Computed values

the step Rh(C8H12)* → Rh(cyclo-CH2CH2CHCHCH2CHCHCH)* + H* on Rh(100) (cod: 1,5-cyclooctadiene) was studied in harmonic transition-state theory on r²SCAN+rVV10//rev-vdW-DF2 (remark: the same calculation in rev-vdW-DF2 missed its lab check on barriers), where its decadic logarithm of the forward rate coefficient in s⁻¹ at 200 °C equals 6.5, its decadic logarithm of the forward rate coefficient in s⁻¹ at 300 °C equals 7.5, its decadic logarithm of the forward rate coefficient in s⁻¹ at 400 °C equals 8.2 and its 300 °C reverse rate constant per site at unit coverages, log10(k/s⁻¹) equals 4.7.
Within harmonic transition-state theory on optB88-vdW//rev-vdW-DF2, the reaction Ir(MeCp)(chd)* → Ir(chd)* + (MeCp)* on Ir(100) (chd: 1,3-cyclohexadiene) (remark: the same calculation in rev-vdW-DF2 missed its lab check on barriers; an adsorbate's ring lies on the surface, and has nearly left its metal) is found to have a decadic logarithm of the forward rate coefficient in s⁻¹ at 200 °C of 7.3, a decadic logarithm of the forward rate coefficient in s⁻¹ at 300 °C of 8.4 and a decadic logarithm of the forward rate coefficient in s⁻¹ at 400 °C of 9.2.
Within harmonic transition-state theory on optB88-vdW//rev-vdW-DF2, CH3CH2I* → C2H5* + I* on Mo(110) precovered with 8.9 Cl/nm² (1.12 nm² of surface per periodic cell) (remark: the same calculation in rev-vdW-DF2 missed its lab check on clean surfaces' barriers; the barrier may be too high, as the path starts above the reactants' lowest state; the saddle is mainly another motion than the bond's breaking) is found to have a decadic logarithm of the forward rate coefficient in s⁻¹ at 200 °C of -4.9, a decadic logarithm of the forward rate coefficient in s⁻¹ at 300 °C of -1.9, a decadic logarithm of the forward rate coefficient in s⁻¹ at 400 °C of 0.2 and a log10 of the probability of reaction per impinging gas molecule at 300 °C, provided the layer does not block it of -14.7.
the reaction Ru(EtCp)(dmpd)* → Ru(cyclo[C(CH2CH3)CCHCHCH])(dmpd)* + H* on Ru(10-15) precovered with 1.2 (EtCp) per nm² (1.69 nm² cell, dmpd: 2,4-dimethylpentadienyl) was studied in harmonic transition-state theory on rev-vdW-DF2 (remark: this method missed its lab check on clean surfaces' barriers; may be too fast, as any rise to the separated fragments isn't counted), where its decadic logarithm of the forward rate coefficient in s⁻¹ at 200 °C equals 2.7, its decadic logarithm of the forward rate coefficient in s⁻¹ at 300 °C equals 4.4, its decadic logarithm of the forward rate coefficient in s⁻¹ at 400 °C equals 5.6 and its log10 of the probability of reaction per impinging gas molecule at 300 °C, provided the layer does not block it equals 0.0.